{"formula": "(CH3)3CNH2 adsorbate on Mo(110)", "xc": "rev-vdW-DF2", "d(N_ads–Mo_surf), shortest [angstrom]": 2.33, "max. C-C bond length (adsorbate) [angstrom]": 1.53, "C–N bond length in the adsorbate [angstrom]": 1.51}